Simulation summary

## an O vacancy with added NH near the interface of amorphous Al2O3 on amorphous InGaZnO4, 1.5 Å into the amorphous InGaZnO4 from interface 1
HSE06 results
remark: one site in one model; the passivant doesn't stay bonded at the defect; this method missed its lab check
14N isotropic hyperfine interaction at the main spin-bearing atom, charge state +5: 41.4 MHz

## Ga vacancy (V_Ga) near the heterojunction of pseudomorphic Al0.25Ga0.75N with GaN(0001), 4.2 Å into Al0.25Ga0.75N from interface 1, Ga-face (0001) GaN against Al0.25Ga0.75N, site bonded to 4 N
HSE06 results
remark: one site in one model; the defect moves or rebonds away from this site; this method missed its lab check
14N isotropic hyperfine interaction at the main spin-bearing atom, charge state +2: 54.2 MHz

## defect complex of an oxygen vacancy and an added nitrogen atom near the a-SiO2/a-InGaZnO4 heterointerface, 2.2 Å from interface 2 on the amorphous InGaZnO4 side
HSE06 results
remark: one site in one model; the passivant doesn't stay bonded at the defect; this method missed its lab check
14N isotropic hyperfine interaction at the main spin-bearing atom, charge state +4: 18.9 MHz

## interstitial oxygen close to the interface between HfO2 and GaN(0001), 5.4 Å into the GaN from interface 2, the N face, (000-1), of GaN against HfO2, bonded to 4 Ga at charge +2, bonded to 2 Ga + 1 N at charge 0
HSE06 results
remark: one site in one model; the defect moves or rebonds away from this site; this method missed its lab check
14N isotropic hyperfine interaction at the main spin-bearing atom, charge state +1: 17.5 MHz

## defect complex of an oxygen vacancy and an added nitrogen atom near the a-HfO2/a-SiO2 heterointerface, 2.0 Å from interface 1 on the amorphous HfO2 side
HSE06 results
remark: one site in one model; this method missed its lab check
14N isotropic hyperfine interaction at the main spin-bearing atom, charge state +2: 32.6 MHz

## substitutional N on an O site near the amorphous Al2O3/amorphous InGa3Zn2O8 interface, site with 2 Ga and 2 Zn neighbors in amorphous InGa3Zn2O8, 2.5 Å away from interface 1
HSE06 results
remark: one site in one model; this method missed its lab check
14N isotropic hyperfine interaction at the main spin-bearing atom, charge state 0: 31.1 MHz

## a Ga vacancy with added 3 H near the interface of SiO2 on the polar faces of GaN, 3.3 Å into the GaN from interface 1, the Ga face, (0001), of GaN against SiO2
HSE06 results
remark: one site in one model; this method missed its lab check
14N isotropic hyperfine interaction at the main spin-bearing atom, charge state +1: 29.3 MHz

## Ga vacancy near the SiO2 interface on both polar faces of Al0.25Ga0.75N, d = 3.2 Å from interface 1 on the Al0.25Ga0.75N side, metal-polar Al0.25Ga0.75N (0001) contacting SiO2, 4×N coordination
HSE06 results
remark: one site in one model; this method missed its lab check
14N isotropic hyperfine interaction at the main spin-bearing atom, charge state -2: 36.9 MHz

## O vacancy with added NH near the interface of SiO2 on the polar faces of 4H-SiC, in a-SiO2 0.7 Å from interface 2, the C-face 4H-SiC(000-1)/a-SiO2 interface
HSE06 results
remark: one site in one model; this method missed its lab check
14N isotropic hyperfine interaction at the main spin-bearing atom, charge state +1: 22.3 MHz

## a Ga vacancy near the interface of pseudomorphic Al0.5Ga0.5N on GaN(0001), 6.2 Å into the GaN from interface 1, the Ga face, (0001), of GaN against Al0.5Ga0.5N, at a site bonded to 4 N
HSE06 results
remark: one site in one model; the defect moves or rebonds away from this site; this method missed its lab check
14N isotropic hyperfine interaction at the main spin-bearing atom, charge state +4: 62.3 MHz